Simulation summary

compound & theory & work of separation [J/m2] & minimum distance across the interface d_min [angstrom] & Φ(Ta3B2) − Φ(Cu) [eV] \\
\hline
tetragonal Ta3B2(100)/fcc Cu(100) interface, coincidence cell 4 & r²SCAN+rVV10 & 4.37 & 2.01 & -0.854 \\